Relaxed structures from a DFT study of N on O's site near the interface of SiO2 on the polar faces of Al0.25Ga0.75N

They can include metastable forms and reference structures, such as a clean host or a free molecule. Learned potentials proposed many of the starting structures, and made any amorphous part.

A periodic cell (Al20Ga59H6N76O72Si33, net moment 1 μB), relaxed in r2SCAN:
266
Lattice="11.4786 0 0 -0.4415 11.4701 0 0.8757 -0.6175 24.9292" pbc="T T T"
N 2.292 8.826 0.442
N 8.489 7.162 0.489
N 4.615 11.05 0.59
N 9.397 4.143 0.683
N 6.235 4.879 0.741
N 3.287 5.704 0.722
N 0.153 6.434 0.704
N 5.416 7.917 0.686
N 1.028 3.383 0.845
N 10.751 9.554 0.84
N 7.779 10.31 0.839
N 1.877 0.408 0.857
N 10.367 1.119 0.926
N 7.219 1.89 0.863
N 4.129 2.684 0.948
Ga 10.287 7.703 1.231
Ga 4.088 9.285 1.215
Ga 6.788 0.072 1.349
Ga 3.738 0.838 1.311
Ga 11.148 4.688 1.338
Ga 8.024 5.393 1.251
Ga 1.913 7.02 1.266
Ga 7.214 8.501 1.305
Al 1.048 10.058 1.276
Ga 9.008 2.379 1.403
Ga 2.781 3.961 1.426
Al 5.014 6.159 1.375
Al 9.48 10.843 1.434
Al 0.588 1.645 1.453
Ga 5.905 3.158 1.496
N 8.032 5.442 3.24
N 10.272 7.716 3.21
N 4.104 9.219 3.219
N 1.1 9.979 3.195
N 6.772 0.081 3.299
N 3.724 0.848 3.283
N 0.624 1.638 3.317
N 8.972 2.398 3.347
N 11.167 4.684 3.283
N 5.004 6.211 3.276
N 1.97 7.008 3.254
N 7.157 8.477 3.255
N 9.442 10.788 3.307
N 5.907 3.199 3.409
N 2.805 3.99 3.359
Ga 1.947 0.323 3.875
Ga 10.323 1.117 3.927
Ga 4.12 2.648 3.944
Ga 1.028 3.429 3.945
Ga 9.389 4.204 3.922
Al 6.317 4.97 3.919
Al 3.26 5.743 3.906
Ga 0.161 6.476 3.872
Ga 8.513 7.216 3.89
Al 5.421 7.981 3.863
Al 2.379 8.756 3.879
Ga 10.781 9.496 3.86
Ga 7.659 10.267 3.914
Ga 4.571 11.014 3.915
Ga 7.208 1.867 3.965
N 1.938 0.338 5.822
N 6.325 4.971 5.815
N 3.232 5.755 5.809
N 0.186 6.449 5.847
N 8.524 7.244 5.845
N 5.414 8.024 5.777
N 2.404 8.737 5.807
N 10.776 9.511 5.809
N 10.319 1.11 5.862
N 7.191 1.836 5.902
N 4.114 2.647 5.884
N 0.995 3.442 5.877
N 9.442 4.212 5.87
N 7.623 10.307 5.872
N 4.599 11.005 5.883
Al 1.928 6.982 6.419
Al 4.141 9.253 6.45
Ga 9.432 10.778 6.445
Al 6.766 0.085 6.481
Ga 3.7 0.838 6.477
Ga 0.617 1.621 6.471
Ga 8.982 2.396 6.454
Ga 5.898 3.185 6.487
Ga 2.781 3.958 6.454
Al 11.183 4.695 6.451
Ga 8.08 5.461 6.515
Ga 5.011 6.245 6.501
Ga 10.304 7.742 6.455
Ga 7.176 8.504 6.494
Ga 1.058 10.029 6.454
N 11.187 4.669 8.336
N 1.933 6.963 8.322
N 6.763 0.107 8.378
N 3.675 0.886 8.433
N 0.654 1.578 8.415
N 8.981 2.385 8.374
N 5.868 3.228 8.443
N 2.814 3.92 8.391
N 10.281 7.772 8.402
N 4.18 9.231 8.366
N 1.071 10.094 8.422
N 9.442 10.768 8.383
N 8.039 5.444 8.468
N 5.063 6.247 8.499
N 7.136 8.481 8.46
Al 4.12 2.677 8.941
Ga 0.122 6.466 8.939
Ga 2.384 8.759 8.921
Al 1.96 0.37 9.045
Ga 10.313 1.103 8.972
Ga 7.212 1.909 9.021
Ga 1.035 3.393 9.036
Ga 9.42 4.166 9.019
Ga 3.277 5.686 9.033
Ga 7.662 10.282 9
Ga 4.564 11.042 9.027
Al 6.324 4.951 9.134
Ga 8.519 7.241 9.101
Ga 10.781 9.538 9.072
Al 5.425 8.009 9.152
N 4.091 2.729 10.78
N 10.307 1.121 10.877
N 9.439 4.105 10.932
N 0.157 6.494 10.862
N 2.366 8.689 10.863
N 7.699 10.292 10.918
N 1.995 0.391 10.998
N 7.261 1.916 10.972
N 0.998 3.313 10.982
N 3.207 5.724 11.022
N 8.542 7.246 11.041
N 4.537 11.024 11.016
N 6.321 4.934 11.097
N 5.348 8.081 11.145
N 10.831 9.581 11.073
Al 1.878 6.955 11.194
Ga 6.799 0.114 11.52
Ga 3.809 1.001 11.502
Ga 11.204 4.678 11.519
Ga 9.438 10.834 11.536
Al 0.555 1.544 11.56
Al 9.026 2.37 11.556
Ga 5.828 3.084 11.578
Ga 1.18 10.054 11.567
Ga 2.754 3.893 11.657
Ga 8.168 5.412 11.661
Ga 10.334 7.742 11.74
Ga 7.225 8.541 11.684
Al 3.95 9.339 11.669
Ga 4.981 6.218 11.802
O 5.095 1.98 13.031
O 2.707 9.751 13.122
O 11.722 0.963 13.179
O 9.31 2.131 13.249
H 2.806 3.78 13.175
O 6.947 -0.079 13.29
O 11.409 5.165 13.253
H 10.542 7.863 13.254
O 8.711 5.282 13.375
O 7.545 8.908 13.452
O 4.995 6.053 13.63
O 9.1 11.038 13.731
Si 10.303 1.086 13.958
Si 7.518 10.403 14.035
Si 10.103 5.256 14.182
Si 5.236 2.277 14.64
O 3.282 7.706 14.648
Si 3.019 9.29 14.701
O 6.413 3.421 14.76
Si 4.153 6.365 14.97
O 4.406 10.053 14.956
O 3.762 2.718 15.141
O 10.175 4.003 15.195
O 3.015 5.231 15.245
O 10.117 6.559 15.182
O 10.636 1.466 15.493
O 5.653 1.028 15.565
O 1.179 3.234 15.648
O 6.952 10.475 15.56
Si 2.711 3.744 15.811
O 1.885 9.564 15.827
O 7.772 5.592 15.892
Si 5.413 10.929 15.869
Si 11.093 2.964 15.988
Si 7.147 4.076 16.061
O 5.058 6.583 16.338
Si 8.961 6.676 16.29
O 8.639 8.272 16.519
O 8.165 3.013 16.735
O 10.91 9.678 16.662
O 5.941 4.264 17.137
Si 0.96 9.411 17.17
O 2.982 3.765 17.384
Si 9.461 9.4 17.364
O 4.971 10.602 17.378
O 10.667 3.107 17.555
Si 5.594 5.755 17.665
O 9.475 6.19 17.75
O 8.597 10.743 17.662
O 1.059 7.947 17.91
Si 9.116 2.985 18.061
O 1.431 10.547 18.25
O 6.921 6.272 18.494
Si 3.118 4.605 18.736
O 4.388 5.618 18.723
Si 5.331 -0.425 18.933
O 8.987 1.596 18.85
O 1.817 5.546 18.931
Si 8.434 5.779 18.924
O 9.864 8.894 18.857
Si 8.499 0.072 19.001
O 4.363 0.888 19.028
O 8.602 4.167 19.059
Si 1.37 7.064 19.261
N 6.863 0.119 19.398
Si 1.669 -0.374 19.78
O 3.342 3.439 19.82
O 4.423 9.733 19.786
O 2.055 1.179 20.016
O 2.595 7.805 20.009
Si 3.542 1.856 20.063
Si 9.948 9.815 20.197
O 11.173 10.856 20.187
O 8.898 6.488 20.296
O 11.572 6.867 20.264
O 8.653 10.763 20.299
Si 3.253 9.098 20.721
O 2.128 10.256 20.826
Si 10.189 7.104 21.061
O 10.055 8.696 21.335
O 4.373 1.865 21.445
O 5.751 -0.305 22.102
O 3.638 8.636 22.236
Si 5.252 1.141 22.569
O 10.107 6.437 22.569
O 5.336 4.146 23.245
O 1.542 7.309 23.244
O 6.149 8.619 23.159
O 6.46 1.91 23.338
O 11.481 4.259 23.283
O 2.747 4.695 23.341
O 10.191 1.9 23.38
O 8.778 4.09 23.379
O 7.398 6.236 23.395
O 1.539 0.869 23.49
O 4.685 6.583 23.534
Si 2.693 8.371 23.548
Ga 6.012 10.354 23.538
O 8.198 -0.58 23.563
O 8.735 8.312 23.566
O 10.335 10.334 23.61
O 4.115 0.685 23.716
Ga 7.016 3.69 23.718
Ga 1.183 5.564 23.678
Si 8.956 6.725 23.678
O 2.015 9.862 23.664
Si 10.206 3.445 23.794
Si 4.199 5.056 23.849
Si 6.15 7.217 23.837
Ga 11.275 0.578 23.874
Si 2.718 -0.053 24.024
Si 8.862 9.841 23.994
H 1.933 2.757 24.749
H 11.569 9.028 24.748
H 8.059 1.243 24.766
H 5.085 2.107 24.863

A periodic cell (Al20Ga59H6N76O72Si33, charge +1, net moment 2 μB), relaxed in r2SCAN:
266
Lattice="11.4786 0 0 -0.4415 11.4701 0 0.8757 -0.6175 24.9292" pbc="T T T"
N 2.277 8.829 0.44
N 8.477 7.178 0.482
N 4.612 11.055 0.559
N 9.387 4.151 0.665
N 6.227 4.891 0.733
N 3.281 5.712 0.708
N 0.143 6.437 0.695
N 5.407 7.933 0.665
N 1.869 0.406 0.849
N 7.211 1.899 0.847
N 1.019 3.388 0.835
N 10.738 9.561 0.832
N 7.772 10.323 0.812
N 10.365 1.127 0.913
N 4.114 2.688 0.931
Ga 8.017 5.402 1.245
Ga 10.278 7.709 1.226
Ga 4.079 9.294 1.206
Ga 6.779 0.081 1.335
Ga 3.734 0.841 1.3
Ga 11.137 4.691 1.332
Ga 1.903 7.019 1.265
Ga 7.203 8.516 1.297
Al 1.033 10.06 1.282
Al 0.584 1.651 1.449
Ga 8.999 2.387 1.391
Ga 2.771 3.97 1.418
Al 5.005 6.173 1.365
Al 9.47 10.851 1.426
Ga 5.894 3.164 1.485
N 8.019 5.45 3.229
N 1.958 7.015 3.246
N 10.26 7.723 3.202
N 7.143 8.488 3.241
N 4.09 9.228 3.205
N 1.086 9.986 3.193
N 6.758 0.09 3.282
N 3.712 0.855 3.27
N 0.614 1.646 3.31
N 8.959 2.407 3.332
N 2.794 4 3.349
N 11.155 4.691 3.274
N 4.992 6.222 3.264
N 9.428 10.797 3.296
N 5.894 3.208 3.395
Ga 1.935 0.33 3.87
Ga 10.309 1.128 3.915
Ga 4.108 2.657 3.934
Ga 1.017 3.439 3.937
Ga 9.376 4.212 3.914
Al 6.304 4.978 3.909
Al 3.249 5.752 3.901
Ga 0.15 6.483 3.865
Ga 8.498 7.224 3.878
Al 5.408 7.991 3.855
Al 2.367 8.762 3.873
Ga 10.765 9.504 3.855
Ga 7.644 10.276 3.902
Ga 4.559 11.022 3.906
Ga 7.194 1.876 3.953
N 1.922 0.346 5.817
N 10.301 1.123 5.848
N 6.308 4.979 5.806
N 3.217 5.765 5.804
N 0.174 6.458 5.839
N 8.504 7.251 5.83
N 5.397 8.033 5.768
N 2.389 8.745 5.801
N 10.758 9.52 5.804
N 7.174 1.846 5.888
N 4.099 2.658 5.873
N 0.981 3.454 5.867
N 9.427 4.222 5.86
N 7.603 10.315 5.856
N 4.582 11.013 5.872
Ga 8.963 2.407 6.444
Ga 2.768 3.968 6.448
Al 11.167 4.706 6.443
Al 1.913 6.992 6.417
Ga 10.285 7.743 6.437
Al 4.125 9.26 6.443
Ga 1.042 10.035 6.444
Ga 9.408 10.792 6.424
Al 6.748 0.095 6.468
Ga 3.687 0.85 6.463
Ga 0.597 1.634 6.452
Ga 5.882 3.193 6.48
Ga 8.062 5.469 6.504
Ga 4.996 6.253 6.497
Ga 7.159 8.512 6.483
N 11.168 4.683 8.329
N 1.917 6.978 8.327
N 6.742 0.117 8.363
N 3.658 0.899 8.42
N 0.628 1.597 8.396
N 8.959 2.398 8.365
N 5.85 3.234 8.438
N 2.799 3.933 8.387
N 10.255 7.767 8.383
N 7.118 8.487 8.45
N 4.161 9.237 8.363
N 1.048 10.1 8.425
N 9.408 10.787 8.36
N 8.018 5.449 8.458
N 5.046 6.253 8.496
Al 4.103 2.688 8.938
Ga 0.105 6.476 8.935
Ga 2.374 8.768 8.927
Al 1.937 0.395 9.001
Ga 10.29 1.118 8.955
Ga 7.192 1.914 9.015
Ga 1.018 3.41 9.021
Ga 9.401 4.178 9.009
Ga 3.26 5.697 9.035
Ga 10.727 9.538 9.013
Ga 7.632 10.291 8.985
Ga 4.547 11.05 9.012
Al 6.306 4.957 9.129
Ga 8.495 7.241 9.09
Al 5.411 8.015 9.148
N 4.07 2.73 10.783
N 10.287 1.136 10.863
N 9.422 4.116 10.924
N 0.141 6.508 10.86
N 2.342 8.723 10.905
N 7.663 10.299 10.905
N 1.958 0.412 10.958
N 7.244 1.917 10.97
N 0.985 3.333 10.967
N 3.189 5.741 11.028
N 8.522 7.24 11.034
N 10.753 9.577 11.008
N 4.519 11.032 10.992
N 6.305 4.935 11.096
N 5.339 8.083 11.138
Al 1.858 6.972 11.212
Ga 1.074 10.076 11.354
Ga 6.767 0.121 11.519
Ga 3.781 0.99 11.461
Al 0.533 1.575 11.538
Al 9.005 2.384 11.544
Ga 11.187 4.689 11.509
Ga 9.397 10.852 11.498
Ga 5.811 3.086 11.576
Ga 2.736 3.904 11.658
Ga 8.15 5.411 11.667
Ga 10.305 7.745 11.726
Ga 7.211 8.54 11.671
Al 3.966 9.352 11.709
Ga 4.969 6.224 11.799
O 5.119 1.985 13.037
O 11.721 1.03 13.169
O 9.281 2.153 13.245
H 2.791 3.78 13.178
H 10.535 7.887 13.234
O 3.048 9.707 13.235
O 6.896 -0.155 13.291
O 11.391 5.143 13.254
O 8.696 5.255 13.387
O 7.584 8.889 13.442
O 4.991 6.045 13.63
O 9.105 11.057 13.66
Si 10.295 1.112 13.928
Si 7.552 10.391 13.999
Si 10.092 5.237 14.188
Si 5.239 2.239 14.646
O 6.391 3.4 14.819
O 3.265 7.62 14.784
Si 3.153 9.217 14.791
Si 4.176 6.3 14.995
O 3.754 2.618 15.169
O 10.19 4.009 15.24
O 10.104 6.553 15.178
O 3.067 5.141 15.277
O 4.528 9.863 15.314
O 10.609 1.45 15.481
O 5.664 0.97 15.554
O 7.091 10.513 15.561
O 1.184 3.185 15.7
Si 2.728 3.667 15.841
O 1.92 9.555 15.812
O 7.783 5.562 15.932
Si 5.559 10.92 15.925
Si 11.09 2.931 16.001
Si 7.147 4.05 16.102
O 5.112 6.52 16.345
Si 8.967 6.663 16.299
O 8.659 8.272 16.535
O 10.943 9.698 16.705
O 8.171 2.977 16.764
O 5.982 4.227 17.222
Si 1.013 9.405 17.153
O 3.022 3.691 17.417
Si 9.498 9.377 17.378
O 5.317 10.725 17.532
O 10.663 3.03 17.584
Si 5.62 5.734 17.694
O 8.639 10.752 17.71
O 9.489 6.2 17.766
O 1.069 7.952 17.921
Si 9.115 2.998 18.085
O 1.536 10.54 18.224
O 6.934 6.283 18.525
Si 3.134 4.596 18.729
O 4.394 5.619 18.732
O 8.909 1.63 18.948
O 1.824 5.53 18.878
Si 8.449 5.8 18.945
O 9.853 8.874 18.881
Si 5.309 -0.45 19.038
Si 8.661 0.07 19.058
O 8.621 4.184 19.077
O 4.497 0.927 19.165
Si 1.367 7.032 19.248
N 6.956 -0.065 19.489
Si 1.722 -0.378 19.739
O 4.401 9.679 19.785
O 3.358 3.469 19.86
O 2.104 1.177 19.963
O 2.574 7.771 20.034
Si 3.551 1.902 20.127
O 11.217 10.856 20.101
O 11.576 6.797 20.247
Si 10.033 9.78 20.218
O 8.908 6.512 20.316
O 8.751 10.768 20.366
Si 3.221 9.056 20.751
O 2.145 10.26 20.818
Si 10.224 7.072 21.081
O 10.18 8.677 21.351
O 4.324 1.91 21.531
O 5.821 -0.243 22.01
O 3.633 8.649 22.259
Si 5.256 1.154 22.59
O 10.116 6.425 22.585
O 6.141 8.628 23.117
O 5.34 4.161 23.226
O 1.543 7.292 23.223
O 11.482 4.251 23.262
O 2.748 4.69 23.326
O 6.452 1.921 23.358
O 10.199 1.902 23.356
O 8.772 4.082 23.352
O 7.398 6.251 23.383
O 8.195 -0.574 23.519
O 1.563 0.87 23.467
O 4.679 6.593 23.518
O 8.743 8.329 23.524
Ga 6.012 10.363 23.504
Si 2.674 8.36 23.569
O 10.331 10.357 23.578
O 4.156 0.565 23.698
Ga 7.015 3.72 23.724
Ga 1.181 5.551 23.676
Si 8.952 6.743 23.677
O 1.973 9.842 23.657
Si 10.202 3.447 23.778
Si 4.197 5.063 23.837
Si 6.143 7.232 23.818
Ga 11.292 0.592 23.87
Si 2.712 -0.081 24.021
Si 8.863 9.857 23.972
H 1.925 2.764 24.739
H 11.562 9.035 24.74
H 8.051 1.256 24.751
H 5.083 2.123 24.848

A periodic cell (Al20Ga59H6N76O72Si33, net moment 1 μB), relaxed in r2SCAN:
266
Lattice="11.4786 0 0 -0.4415 11.4701 0 0.8757 -0.6175 24.9292" pbc="T T T"
N 2.278 8.827 0.434
N 8.475 7.162 0.477
N 4.606 11.051 0.563
N 9.384 4.143 0.669
N 6.221 4.881 0.73
N 3.276 5.705 0.706
N 0.141 6.434 0.691
N 5.403 7.922 0.67
N 1.864 0.405 0.849
N 7.207 1.892 0.85
N 1.015 3.383 0.833
N 10.735 9.552 0.832
N 7.767 10.315 0.826
N 10.357 1.12 0.913
N 4.114 2.682 0.93
Ga 8.012 5.393 1.24
Ga 10.273 7.7 1.22
Ga 4.076 9.29 1.199
Ga 6.773 0.072 1.332
Ga 3.728 0.835 1.293
Ga 11.135 4.687 1.326
Ga 1.901 7.02 1.255
Ga 7.201 8.505 1.291
Al 1.033 10.056 1.267
Al 0.577 1.645 1.443
Ga 8.996 2.379 1.391
Ga 2.768 3.962 1.411
Al 5.001 6.163 1.361
Al 9.467 10.844 1.424
Ga 5.891 3.157 1.483
N 8.019 5.44 3.229
N 1.957 7.005 3.242
N 10.259 7.712 3.199
N 7.144 8.476 3.241
N 4.091 9.218 3.204
N 1.086 9.975 3.185
N 6.759 0.079 3.284
N 3.711 0.845 3.268
N 0.611 1.635 3.306
N 8.959 2.395 3.335
N 2.793 3.988 3.345
N 11.154 4.68 3.271
N 4.991 6.21 3.263
N 9.429 10.786 3.296
N 5.894 3.196 3.395
Ga 10.767 9.493 3.849
Ga 1.935 0.32 3.863
Ga 10.31 1.115 3.917
Ga 4.106 2.644 3.931
Ga 1.016 3.427 3.933
Ga 9.376 4.201 3.911
Al 6.304 4.967 3.906
Al 3.247 5.739 3.893
Ga 0.148 6.473 3.861
Ga 8.499 7.214 3.879
Al 5.408 7.98 3.851
Al 2.367 8.753 3.867
Ga 7.645 10.265 3.902
Ga 4.558 11.012 3.902
Ga 7.194 1.864 3.952
N 1.926 0.332 5.809
N 6.312 4.965 5.803
N 3.219 5.748 5.796
N 0.172 6.443 5.836
N 8.51 7.239 5.833
N 5.401 8.019 5.764
N 2.391 8.731 5.795
N 10.762 9.505 5.798
N 10.306 1.105 5.852
N 7.178 1.83 5.889
N 4.101 2.641 5.871
N 0.981 3.437 5.864
N 9.428 4.207 5.859
N 7.609 10.302 5.86
N 4.586 11 5.87
Ga 8.967 2.39 6.443
Ga 2.768 3.951 6.443
Al 11.17 4.689 6.44
Al 1.914 6.975 6.407
Ga 10.291 7.736 6.444
Al 4.128 9.248 6.438
Ga 1.044 10.024 6.441
Ga 9.418 10.772 6.436
Al 6.752 0.079 6.471
Ga 3.687 0.832 6.466
Ga 0.604 1.614 6.459
Ga 5.885 3.179 6.475
Ga 8.067 5.456 6.503
Ga 4.997 6.24 6.489
Ga 7.162 8.499 6.483
N 11.173 4.66 8.326
N 1.919 6.953 8.309
N 6.75 0.099 8.369
N 3.662 0.877 8.423
N 0.64 1.568 8.403
N 8.966 2.376 8.364
N 5.854 3.218 8.431
N 2.8 3.91 8.38
N 10.267 7.764 8.393
N 7.122 8.474 8.45
N 4.168 9.224 8.354
N 1.057 10.086 8.408
N 9.428 10.759 8.374
N 8.025 5.436 8.457
N 5.049 6.238 8.486
Al 4.106 2.667 8.932
Ga 0.108 6.456 8.928
Ga 2.369 8.751 8.906
Al 1.946 0.36 9.037
Ga 10.299 1.094 8.961
Ga 7.197 1.9 9.014
Ga 1.021 3.382 9.025
Ga 9.406 4.157 9.008
Ga 3.263 5.677 9.02
Ga 7.648 10.274 8.993
Ga 4.551 11.034 9.018
Al 6.31 4.942 9.121
Ga 8.505 7.234 9.091
Al 5.411 8 9.139
Ga 10.769 9.529 9.063
N 4.078 2.717 10.77
N 2.351 8.677 10.842
N 10.292 1.11 10.866
N 9.424 4.093 10.921
N 0.143 6.482 10.851
N 7.683 10.283 10.913
N 1.981 0.379 10.988
N 7.246 1.905 10.965
N 0.984 3.298 10.972
N 3.192 5.712 11.009
N 8.526 7.238 11.032
N 4.524 11.013 11.012
N 6.307 4.922 11.083
N 5.333 8.07 11.134
N 10.819 9.569 11.064
Al 1.864 6.944 11.178
Ga 6.786 0.106 11.523
Ga 3.793 0.991 11.494
Al 9.012 2.357 11.549
Ga 11.19 4.664 11.505
Ga 9.426 10.822 11.523
Al 0.54 1.528 11.553
Ga 5.812 3.072 11.571
Ga 2.739 3.881 11.646
Ga 8.152 5.401 11.646
Al 3.932 9.325 11.646
Ga 1.169 10.041 11.57
Ga 10.32 7.731 11.731
Ga 7.209 8.532 11.68
Ga 4.967 6.204 11.788
O 5.075 1.968 13.026
O 2.644 9.737 13.095
O 11.703 0.933 13.168
O 9.299 2.109 13.24
H 2.79 3.768 13.164
O 11.391 5.143 13.241
H 10.524 7.848 13.245
O 6.949 -0.065 13.294
O 8.691 5.272 13.361
O 7.511 8.904 13.45
O 4.989 6.018 13.614
O 9.082 11.017 13.753
Si 10.288 1.064 13.957
Si 7.495 10.396 14.044
Si 10.083 5.234 14.167
Si 5.215 2.258 14.637
O 3.278 7.689 14.595
Si 3.003 9.271 14.662
O 6.41 3.381 14.765
O 4.398 10.042 14.847
Si 4.142 6.349 14.946
O 3.746 2.721 15.135
O 10.144 3.979 15.176
O 2.992 5.23 15.23
O 10.108 6.532 15.171
O 10.629 1.452 15.488
O 5.595 1 15.566
O 1.158 3.232 15.624
O 6.903 10.453 15.566
Si 2.688 3.744 15.798
O 1.921 9.544 15.831
Si 5.354 10.896 15.836
O 7.762 5.562 15.886
Si 11.076 2.956 15.975
Si 7.137 4.045 16.066
O 5.043 6.57 16.317
Si 8.95 6.651 16.275
O 8.639 8.254 16.487
O 10.947 9.614 16.61
O 8.153 2.989 16.754
O 5.921 4.248 17.126
Si 0.984 9.384 17.162
Si 9.495 9.372 17.308
O 4.797 10.494 17.303
O 2.943 3.768 17.373
O 10.66 3.112 17.543
Si 5.575 5.743 17.646
O 8.692 10.766 17.551
O 9.459 6.179 17.741
O 1.085 7.929 17.912
Si 9.117 2.976 18.072
O 1.414 10.537 18.243
O 6.903 6.258 18.477
Si 3.099 4.596 18.73
O 4.366 5.612 18.702
Si 5.274 -0.465 18.849
O 9.864 8.892 18.817
N 6.864 0.046 18.871
Si 8.533 0.064 18.869
O 9.037 1.594 18.888
Si 8.416 5.77 18.914
O 1.8 5.531 18.96
O 4.354 0.855 19.086
O 8.592 4.16 19.062
Si 1.363 7.054 19.276
Si 1.641 -0.38 19.771
O 3.336 3.423 19.803
O 4.396 9.726 19.77
O 2.021 1.177 20.006
O 2.581 7.79 20.038
Si 3.511 1.844 20.076
Si 9.91 9.82 20.157
O 8.61 10.761 20.205
O 11.144 10.851 20.173
O 8.873 6.487 20.282
O 11.547 6.883 20.258
Si 3.235 9.102 20.718
O 2.101 10.254 20.819
Si 10.159 7.114 21.046
O 9.996 8.706 21.304
O 4.32 1.878 21.472
O 5.798 -0.258 22.037
O 3.63 8.673 22.242
Si 5.235 1.145 22.561
O 10.088 6.448 22.554
O 6.138 8.626 23.137
O 5.332 4.172 23.217
O 1.542 7.3 23.223
O 6.427 1.925 23.345
O 11.465 4.264 23.267
O 2.737 4.689 23.329
O 10.186 1.901 23.366
O 8.765 4.088 23.364
O 7.383 6.241 23.382
O 8.194 -0.574 23.545
O 1.539 0.872 23.48
O 4.664 6.598 23.522
Si 2.68 8.371 23.542
Ga 6.007 10.366 23.492
O 8.719 8.316 23.56
O 10.328 10.336 23.598
O 4.124 0.615 23.7
Ga 7.003 3.705 23.71
Ga 1.174 5.561 23.665
Si 8.94 6.73 23.667
O 1.97 9.848 23.667
Si 10.194 3.447 23.78
Si 4.188 5.064 23.833
Si 6.134 7.226 23.821
Ga 11.271 0.579 23.861
Si 2.703 -0.07 24.017
Si 8.854 9.846 23.983
H 1.919 2.754 24.737
H 11.556 9.028 24.74
H 8.048 1.246 24.753
H 5.084 2.108 24.846
